Formula & Symmetry & System & Method & Remark & Result \\
\hline
Nb2N & P-31m & dissolved Cd, rich limits set by the pure elements or spontaneous vacancies, ignoring other compounds & optB86b-vdW on r2SCAN geometries & not checked against measurements & equilibrium Ea for interstitial diffusion from the ground-state site, Nb-rich 5.48 eV; equilibrium Ea for interstitial diffusion from the ground-state site, N-rich 7.06 eV \\
amorphous indium gallium oxide with an atomic In:Ga ratio of 1:1 & - & In atom (bonded to 5 O; 3.94 Å from the defect) at an O vacancy holding one H (charge -1; as H on metal; the missing O was bonded to 1 In and 2 Ga; nearest metals Ga at 1.6 Å, Ga at 1.6 Å, In at 2.3 Å, In at 3.4 Å and Ga at 3.6 Å) & LAK on r2SCAN geometries & such values missed their lab check, which had only other elements; a learned potential made the glass; metals trap two of the electrons, and in HSE06 such forms are almost never as stable as charge +1 & ¹¹⁵In nuclear quadrupole coupling constant (C_Q) -307 MHz \\
gas-phase protolysis SiH(N(CH3)2)3 + CH3OH → Si(N(CH3)2)3(OCH3) + H2 & - & - & ωB97M-V//ωB97X-D3(BJ) & this method missed its lab check on activation energies & activation enthalpy ΔH‡ at 298 K for the singlet pathway from isolated reactants 120.5 kJ mol⁻¹ \\
cubic yttrium oxide & - & Sc incorporated on the Y sublattice, in its lowest form at each charge & hybrid DFT (HSE06) & not checked against measurements & relaxation volume of the defect with charge +1, electron chemical potential at the VBM -5.9 Å3; relaxation volume for q = +1, EF at the CBM -1.3 Å3 \\
ordered Mg0.125Zn0.875Se & #216 & Hf incorporated on the Mg sublattice, an ordered alloy & DD-RSH-CAM & spin-orbit coupling matters here, and is left out; less sure for a partly filled d or f shell & (2+/+) defect level above the top of the valence band 2.13 eV; (2+/+) defect level below the bottom of the conduction band 1.07 eV; (+/0) defect level above the top of the valence band 3.09 eV; (+/0) defect level below the bottom of the conduction band 0.11 eV \\
amorphous indium zinc oxide with an atomic In:Zn ratio of 2:1 & - & Zn atom (bonded to 4 O; to 5 O without the defect; 2.38 Å from the defect) at an O vacancy (charge +2; the missing O was bonded to 3 In and 1 Zn; nearest metals In at 2.3 Å, Zn at 2.4 Å, In at 2.7 Å, In at 2.8 Å and In at 3.0 Å) & HSE06 on r2SCAN geometries & such values missed their lab check; a learned potential made the glass; includes a lasting rearrangement of the glass & C_Q(⁶⁷Zn) 30.6 MHz \\
SiO2(101) (α-cristobalite, 4.9 single silanols/nm²) & - & band of the antisymmetric Hf-Cl stretch of Cl bonded to Hf (one mode per cell) at the reacting site before the step O-HfCl3* + tBuOH → O-HfCl2(OtBu)* + HCl (earlier: HfCl4 binds at O-H and loses Cl as HCl), 1.6 nm² cell & DFT-PBEsol & such values missed their lab check in r2SCAN+rVV10; less sure, as it couples to atoms that were held & ω_harm 348 cm⁻¹ \\
otherwise clean GaN(11-20) & - & reaction NH3(g) + Cl* → NH2* + HCl(g) (exchange with a surface group; the molecule's H atom bonds to the surface group's Cl atom, and the rest of the molecule stays on the surface) at a surface Ga atom, a neighbouring N bears H, 1.14 nm² cell & r2SCAN+rVV10 & - & change in outward dipole moment per cell from the pre-reaction to the post-reaction surface (any gaseous product removed) 0.37 e Å \\